Cu2Pt3 (P-3m1) by SevenNet-0 (machine-learned potential) -> elastic constant C11 186.0 GPa, elastic constant C12 181.5 GPa, elastic constant C13 133.0 GPa, elastic constant C33 253.7 GPa, elastic constant C44 15.47 GPa
Zn2HfZrO6 (P4/mmm) by GGA-PBE -> volume per atom 13.8 Å³/atom
Sr2MnOsO6 (P4/mmm) by PET-OMat-S (machine-learned potential) (remark: without LO-TO splitting) -> ω_max(Γ) 669 cm^-1
Bi3AsSe6, two-dimensional (2D) nanosheet, +1.2% uniaxial strain along the shortest lattice vector by GGA-PBE -> CBM effective mass 0.12 m_e
TaFe3 (Fm-3m) by GGA-PBE (remark: without LO-TO splitting) -> ω_max(Γ) 241 cm^-1
Sr2GeMnO6 (P-3m1), at 6 GPa by r²SCAN (remark: not the ground state) -> CBM effective mass 2.13 m_e
TaPtS2Se2 (P-3m1), +0.5% biaxial strain in the (0001) plane by GGA-PBE -> mean density of states in a window of roughly ±0.2 eV centred on EF 0.342 states/eV per atom
Na2V4O9 (C2/m) by PBE+U -> lattice parameter a 16.99 Å, unit-cell parameter b 3.826 Å, unit cell dimension c 11.93 Å, cell angle beta (conventional cell) 106.0 degrees
Al2B4N5Sb (Cm) by rVV10 -> E_f -0.70 eV atom⁻¹
Zr3Ta3Sb4 (Amm2) by PET-OMat-S (machine-learned potential) -> volume per atom 21.5 Å³/atom
ZrHf3O8 (Cm) by GGA-PBE -> mass density 7.074 g cm⁻³, mean NN distance 2.003 Å, lattice parameter a 13.22 Å, unit-cell parameter b 3.985 Å, unit cell dimension c 7.037 Å, cell angle beta (conventional cell) 107.2 degrees
Cu3PBi (P-6m2) by PET-MAD-S 1.6 (machine-learned potential) -> E_f 0.24 eV atom⁻¹
HfTiTa2Si8 (Pm), biaxial ε∥ = -1.2%, (001) plane by r²SCAN -> lattice parameter a 7.050 Å, unit-cell parameter b 3.542 Å, unit cell dimension c 7.332 Å, mass density 7.595 g cm⁻³, mean NN distance 2.494 Å, smallest first-neighbour distance of titanium 2.550 Å
AlB3N3P (Pmm2) by LDA -> mean density of states in a window of roughly ±0.2 eV centred on EF 0.217 states/eV per atom
HfPtSe4 (P2/m) by PBE+rVV10L (remark: doubtful: it includes the strain energy of another functional's geometry) -> E_f -0.76 eV atom⁻¹
YInGa2N4 (Pmmm) by PET-MAD-S 1.6 (machine-learned potential) (remark: without LO-TO splitting) -> ω_max(Γ) 684 cm^-1